DFT results

With HSE06, we obtain for an iron interstitial (Fe_{i}) in 4H-CSi (net spin 3 μB at charge +1 and 2 μB at charge 0, in a metastable form at charge +1) a generalized coordinate change ΔQ, charge states +1/0 of 0.89 amu^½ Å and a largest atomic displacement between the +1 and 0 charge states of 0.07 Å.

With HISS, we obtain for a substitutional sulfur atom paired with a nickel interstitial (S_{Si}–Ni_{i}) in diamond cubic Si [Fd-3m] (net spin 0 μB at charge 0 and 1 μB at charge -1, in a metastable form at charge 0) (remark: it has rearranged away from the named sites) a generalized coordinate change ΔQ, charge states 0/-1 of 1.50 amu^½ Å and a largest atomic displacement between the 0 and -1 charge states of 0.11 Å.

With HISS, we obtain for a nitrogen-on-gallium antisite (N_{Ga}) in α-GaN (net spin 0 μB at charge 0 and 1 μB at charge -1, in a metastable form at charge 0) a generalized coordinate change ΔQ, charge states 0/-1 of 2.32 amu^½ Å and a largest atomic displacement between the 0 and -1 charge states of 0.28 Å.

Calculations on a hydrogen interstitial (H_{i}) in β-N4Si3 (net spin 1 μB at charge 0 and 0 μB at charge -1, in a metastable form at charge -1) with DD-r²SCAN (remark: one charge is never the lowest (negative U)) yield a generalized coordinate change ΔQ, charge states 0/-1 of 2.90 amu^½ Å and a largest atomic displacement between the 0 and -1 charge states of 0.74 Å.

With HSE06, we obtain for a hydrogen interstitial paired with an oxygen self-interstitial (H_{i}–O_{i}) in alpha-quartz O2Si [P3221] (net spin 1 μB at charge 0 and 0 μB at charge -1, in a metastable form at charge 0) a generalized coordinate change ΔQ, charge states 0/-1 of 6.72 amu^½ Å and a largest atomic displacement between the 0 and -1 charge states of 0.79 Å.

With HISS, we obtain for an aluminum substitutional on silicon (Al_{Si}) in sinoite (N2OSi2) (net spin 2 μB at charge +1 and 1 μB at charge 0) a generalized coordinate change ΔQ, charge states +1/0 of 1.27 amu^½ Å and a largest atomic displacement between the +1 and 0 charge states of 0.11 Å.

Calculations on an oxygen self-interstitial (O_{i}) in InGaZnO4 (indium gallium zinc oxide) [P2/m] (with its cations ordered, net spin 1 μB at charge +1 and 0 μB at charge 0) with HSE06 yield a generalized coordinate change ΔQ, charge states +1/0 of 3.12 amu^½ Å and a largest atomic displacement between the +1 and 0 charge states of 0.13 Å.

Calculations on a technetium substitutional on silicon (Tc_{Si}) in zinc-blende Si0.5Ge0.5 [F-43m] (an ordered alloy, net spin 2 μB at charge +1 and 1 μB at charge 0) with r²SCAN (remark: one charge would lose its carrier to a band) yield a generalized coordinate change ΔQ, charge states +1/0 of 0.89 amu^½ Å and a largest atomic displacement between the +1 and 0 charge states of 0.04 Å.